DFT-HSE06 gives the Ge/Si(110) heterostructure with an interfacial Ge or Si atom replaced by Tl (1.59·10¹⁴ at./cm²) an energy with respect to the main interfacial site when replacing Si in the silicon interior of 0.36 eV, a substitutional impurity energy in the first atomic plane of germanium, referenced to the principal interfacial site of 0.05 eV, an energy at the substitutional site in the second Ge atomic layer relative to the main interface site of 0.00 eV and an energy with respect to the main interfacial site when replacing Ge in the germanium interior of -0.04 eV. DFT-r2SCAN predicts that oxygen in an interstitial site at the interface of a CoSi2(001) film on Si(001), the interface having half a plane of Co atoms (1.69·10¹⁴ at./cm²) (remark: the contact is strongly strained; an idealized interface; this method failed its lab check) has an energy of an interstitial in Si away from the interface, relative to the main interface site of 0.49 eV, a ΔE (main interface site → interfacial interstitial site) of 0.00 eV, a relative energy (Co site in bulk-like CoSi2 vs. main interface site) of 1.75 eV and a ΔE (interstitial in CoSi2 interior minus main interface site) of 1.74 eV. DFT-r2SCAN predicts that Y dopant on the interfacial Ni site of the NiSi(100)/Si(111) contact (1.3·10¹⁴ at./cm²) (remark: another sort of site lies lower; the contact is strongly strained; a lone dopant may differ; an idealized interface; this method failed its lab check) has a relative energy (Si site in bulk-like NiSi vs. main interface site) of 0.95 eV. DFT-HSE06 predicts that Si-site C at the interface of TiSi2(311) (C54 structure) with silicon (111) (1.3·10¹⁴ at./cm²) (remark: another sort of site lies lower; the contact is strongly strained; a lone dopant may differ; an idealized interface; the same calculation in r2SCAN failed its lab check) has an energy with respect to the main interfacial site when replacing Si in the silicon interior of 0.83 eV, a substitutional impurity energy in the third atomic plane of silicon, referenced to the principal interface site of 0.30 eV, an energy at the substitutional site in the second Si atomic layer relative to the main interface site of 0.00 eV and an energy required to move the impurity from the main interface site to a substitutional Si site in bulk C54-TiSi2 of 2.37 eV. DFT-HSE06 predicts that Cu as an interstitial at the interface of Si0.5Ge0.5 on Si(110) (1.19×10¹⁴ per cm²) (remark: the alloy is an ordered stand-in) has an energy of an interstitial in Si away from the interface, relative to the main interface site of -0.02 eV, a ΔE (main interface site → interfacial interstitial site) of 0.00 eV and a ΔE (interstitial in Si0.5Ge0.5 interior minus main interface site) of 0.14 eV. DFT-r2SCAN gives F as an interstitial at the interface of NiSi2(111) on Si(111), type B (1.95×10¹⁴ per cm²) (remark: another sort of site lies lower; an idealized interface; this method failed its lab check) an energy of an interstitial in Si away from the interface, relative to the main interface site of 0.76 eV, a ΔE (main interface site → interfacial interstitial site) of 0.00 eV, a relative energy (Si site in bulk-like NiSi2 vs. main interface site) of 1.19 eV and a ΔE (interstitial in NiSi2 interior minus main interface site) of 2.14 eV. DFT-HSE06 gives In substituting for Si at the Si(111)/SiO2 interface (abrupt model) (1.95·10¹⁴ at./cm²) (remark: energies inside the insulator are largely the cost of charging the slab; an idealized interface; this method failed its lab check) an energy with respect to the main interfacial site when replacing Si in the silicon interior of 0.41 eV and a substitutional impurity energy in the third atomic plane of silicon, referenced to the principal interface site of 0.00 eV. DFT-r2SCAN gives C substituting for Ge or Si at the SiO2/Si0.75Ge0.25(001) interface (1.66·10¹⁴ at./cm²) (remark: energies inside the oxide are probably several eV too high; an idealized interface; this method failed its lab check) a relative energy E_rel at the silicon site in the 1st atomic plane of Si0.75Ge0.25 (main interface site taken as zero) of 3.50 eV, a relative energy (Si site in bulk-like SiO2 vs. main interface site) of 6.16 eV and a relative energy (O site in bulk-like SiO2 vs. main interface site) of 3.38 eV. DFT-r2SCAN gives As_Si substitutional impurity at the Y3Si5(0001)∥Si(111) interface (1.3·10¹⁴ at./cm²) (remark: a lone dopant may differ; an idealized interface; this method failed its lab check) an energy with respect to the main interfacial site when replacing Si in the silicon interior of 0.81 eV, a relative energy ΔE (Si site, Si atomic layer 6, main interface site = 0) of 0.79 eV, a substitutional impurity energy in the third atomic plane of silicon, referenced to the principal interface site of 0.75 eV, a substitutional impurity energy in the first atomic plane of silicon, referenced to the principal interfacial site of 0.20 eV, a ΔE (main interface site → interfacial interstitial site) of 0.20 eV and an energy for Si-site substitution in the second Y3Si5 atomic layer with respect to the main interfacial site of 0.00 eV. DFT-HSE06 gives C substituting for Sb at the InAs/GaSb(001) heterointerface (1.33·10¹⁴ at./cm²) a relative energy (Sb site in bulk-like GaSb vs. main interface site) of 0.08 eV, a relative energy (substituting for Sb in atomic layer 3 of GaSb, vs. main interface site) of 0.07 eV and a relative energy E_rel at the antimony site in the 1st atomic plane of GaSb (main interface site taken as zero) of 0.00 eV. DFT-r2SCAN predicts that NiSi2(110) film on Si(110) substrate, Zr on the Ni site at the interface (1.59·10¹⁴ at./cm²) (remark: another sort of site lies lower; an idealized interface; this method failed its lab check) has an energy of an interstitial in Si away from the interface, relative to the main interface site of 1.48 eV, a relative energy E_rel at the nickel site in the 1st atomic plane of NiSi2 (main interface site taken as zero) of 0.00 eV, a relative energy E_rel at the silicon site in the 1st atomic plane of NiSi2 (main interface site taken as zero) of -1.32 eV, an energy for Ni-site substitution in the second NiSi2 atomic layer with respect to the main interfacial site of 0.75 eV, a relative energy (Si site in bulk-like NiSi2 vs. main interface site) of -0.57 eV and a relative energy (Ni site in bulk-like NiSi2 vs. main interface site) of 1.45 eV. DFT-r2SCAN gives P in place of Si at the interface of ZrSi2(010) on Si(001) (1.69×10¹⁴ per cm²) (remark: the contact is strongly strained; an idealized interface; this method failed its lab check) a relative energy (substituting for Si in atomic layer 3 of ZrSi2, vs. main interface site) of 0.00 eV and a relative energy (Si site in bulk-like ZrSi2 vs. main interface site) of -0.03 eV. DFT-r2SCAN predicts that interstitially incorporated Na at the SiO2/Si(111) boundary, abrupt interface structure (1.95·10¹⁴ at./cm²) (remark: energies inside the insulator are largely the cost of charging the slab; a lone dopant may differ; an idealized interface; this method failed its lab check) has an energy of an interstitial in Si away from the interface, relative to the main interface site of 2.42 eV, a site preference energy for O substitution in the interface, measured from the main interface site of 0.00 eV, a ΔE (main interface site → interfacial interstitial site) of 0.00 eV and a ΔE (interstitial in SiO2 interior minus main interface site) of 1.06 eV. DFT-HSE06 gives Sb_Si substitutional impurity at the NiSi(212)∥Si(001) interface (1.69·10¹⁴ at./cm²) (remark: the contact is strongly strained; a lone dopant may differ; an idealized interface; the same calculation in r2SCAN failed its lab check) an energy with respect to the main interfacial site when replacing Si in the silicon interior of 1.05 eV, a substitutional impurity energy in the third atomic plane of silicon, referenced to the principal interface site of 0.29 eV, an energy at the substitutional site in the second Si atomic layer relative to the main interface site of 0.16 eV, a substitutional impurity energy in the first atomic plane of silicon, referenced to the principal interfacial site of 0.00 eV and a relative energy (Si site in bulk-like NiSi vs. main interface site) of 1.11 eV. DFT-r2SCAN predicts that substitutional Be on the In site at the TiN(001)/InP(001) interface (1.43·10¹⁴ at./cm²) (remark: an idealized interface; this method failed its lab check on Si and Ge) has a relative energy (In site in bulk-like InP vs. main interface site) of 0.65 eV, a ΔE (replacing In in InP atomic layer 6, with respect to the main interface site) of 0.45 eV, a site energy w.r.t. the main interface site (substituting for In, 4th InP atomic layer) of 0.00 eV and an energy for In-site substitution in the second InP atomic layer with respect to the main interfacial site of 0.24 eV. DFT-HSE06 gives As_Si substitutional impurity at the WSi2(110)∥Si(001) interface (1.12·10¹⁴ at./cm²) (remark: a nearly equal site gives another shift; an idealized interface; the same calculation in r2SCAN failed its lab check) an energy with respect to the main interfacial site when replacing Si in the silicon interior of 0.85 eV, a substitutional impurity energy in the third atomic plane of silicon, referenced to the principal interface site of 0.10 eV, an energy at the substitutional site in the second Si atomic layer relative to the main interface site of 0.00 eV, a substitutional impurity energy in the first atomic plane of silicon, referenced to the principal interfacial site of 0.14 eV and a relative energy (Si site in bulk-like WSi2 vs. main interface site) of 1.42 eV. DFT-HSE06 predicts that the GaAs/Ge(001) heterojunction with Tl replacing an interfacial Ge atom (1.55·10¹⁴ at./cm²) has an energy with respect to the main interfacial site when replacing Ge in the germanium interior of 0.62 eV and a substitutional impurity energy in the first atomic plane of germanium, referenced to the principal interfacial site of 0.00 eV. DFT-r2SCAN predicts that Li as an interstitial at the interface of Ge on Si0.25Ge0.75(001) (1.59×10¹⁴ per cm²) (remark: the alloy is an ordered stand-in) has a ΔE (interstitial in Si0.25Ge0.75 interior minus main interface site) of -0.06 eV, a ΔE (main interface site → interfacial interstitial site) of 0.00 eV and an energy of an interstitial in Ge away from the interface, relative to the main interface site of 0.03 eV. DFT-HSE06 predicts that B substituting for Si at the Pt2Si(001)/Si(001) interface (1.69·10¹⁴ at./cm²) (remark: the contact is strongly strained; an idealized interface; the same calculation in r2SCAN failed its lab check) has an energy with respect to the main interfacial site when replacing Si in the silicon interior of 0.57 eV, a substitutional impurity energy in the third atomic plane of silicon, referenced to the principal interface site of 0.11 eV, a substitutional impurity energy in the first atomic plane of silicon, referenced to the principal interfacial site of 0.00 eV and a relative energy (Si site in bulk-like Pt2Si vs. main interface site) of 1.28 eV. DFT-r2SCAN predicts that Se_Ge or Se_Si at the interface between Si and the Si0.75Ge0.25(001) substrate (1.66·10¹⁴ at./cm²) (remark: the alloy is an ordered stand-in) has an energy at the substitutional site in the second Si atomic layer relative to the main interface site of 0.04 eV and an energy with respect to the main interfacial site when replacing Si in the silicon interior of 0.04 eV. DFT-r2SCAN predicts that Sb in place of Si at the interface of SiO2 on Si(001), model with a dimer (1.69×10¹⁴ per cm²) (remark: a nearly equal site gives another shift; energies inside the oxide are probably several eV too high; an idealized interface; this method failed its lab check) has a relative energy (O site in bulk-like SiO2 vs. main interface site) of 1.24 eV. DFT-HSE06 predicts that Al occupying the Si site at the SiO2/Si(111) boundary, graded model (1.95·10¹⁴ at./cm²) (remark: a nearly equal site gives another shift; energies inside the insulator are largely the cost of charging the slab; a lone dopant may differ; an idealized interface; this method failed its lab check) has an energy with respect to the main interfacial site when replacing Si in the silicon interior of 1.01 eV and a substitutional impurity energy in the first atomic plane of silicon, referenced to the principal interfacial site of 0.00 eV. DFT-HSE06 predicts that Ge_Si substitutional impurity at the NiSi(100)∥Si(111) interface (1.3·10¹⁴ at./cm²) (remark: the contact is strongly strained; an idealized interface; the same calculation in r2SCAN failed its lab check) has an energy with respect to the main interfacial site when replacing Si in the silicon interior of 0.01 eV, a substitutional impurity energy in the third atomic plane of silicon, referenced to the principal interface site of 0.00 eV and a relative energy (Si site in bulk-like NiSi vs. main interface site) of 0.37 eV. DFT-HSE06 gives Al in place of Ga or In at the interface of In0.25Ga0.75As on GaAs(001) (1.56×10¹⁴ per cm²) a relative energy (Ga site in bulk-like GaAs vs. main interface site) of 0.03 eV, a relative energy E_rel at the gallium site in the 1st atomic plane of GaAs (main interface site taken as zero) of 0.02 eV, an energy for Ga-site substitution in the second In0.25Ga0.75As atomic layer with respect to the main interfacial site of 0.00 eV and a relative energy (Ga site in bulk-like In0.25Ga0.75As vs. main interface site) of 0.00 eV.